Simulation summary

Formula	Space group	Case	Theory	Remark	Result
Si3GeSn2	Imm2	(001) biaxial strain, ε = +2%	RPBE	doubtful	density of states within about 0.2 eV of the Fermi level 0.052 states/eV per atom
Cd2Bi	P63/mmc	-	r²SCAN+SOC	doubtful	density of states within about 0.2 eV of the Fermi level 0.496 states/eV per atom
shandite-type Sn2Ni3S2	-	at a pressure of 15 GPa	rev-vdW-DF2	-	density of states within about 0.2 eV of the Fermi level 0.481 states/eV per atom
BiAg2InSb2	R3m	-	PBE	doubtful	density of states within about 0.2 eV of the Fermi level 0.287 states/eV per atom
NbS2	-	sheet	PBE	-	density of states within about 0.2 eV of the Fermi level 0.850 states/eV per atom
cobalt monoselenide	P6_3/mmc	at a pressure of 3 GPa	LDA	-	density of states within about 0.2 eV of the Fermi level 0.904 states/eV per atom; mean Fermi velocity 3.665 10⁵ m/s
ordered Hf0.5Zr0.5B	P4/mmm	-	PBEsol	-	density of states within about 0.2 eV of the Fermi level 0.556 states/eV per atom; mean Fermi velocity 6.573 10⁵ m/s
Ag5PdSn2	Pmm2	-	r2SCAN	-	density of states within about 0.2 eV of the Fermi level 0.276 states/eV per atom
Fe4ScLa	F-43m	uniaxial strain ∥ [001]: +3%, transverse dimensions constant	PBEsol	-	density of states within about 0.2 eV of the Fermi level 1.089 states/eV per atom; spin polarisation near the Fermi level -30.86 %; largest spin moment on one atom 2.022 μB; uniaxial stress, positive in tension 3.832 GPa
Ge4Sn	C2/m	-	PBEsol	doubtful	density of states within about 0.2 eV of the Fermi level 0.041 states/eV per atom
Al2VTi3C2	P3m1	+2% (0001) biaxial strain, out-of-plane dimension fixed	PBEsol	-	density of states within about 0.2 eV of the Fermi level 0.462 states/eV per atom; energy relative to the unstrained cell 11.29 meV/atom; mean in-plane stress, positive in tension 6.651 GPa
ordered W0.5Mo0.5N	P3m1	(10-10) biaxial strain, ε = -0.5%	LDA	-	density of states within about 0.2 eV of the Fermi level 0.339 states/eV per atom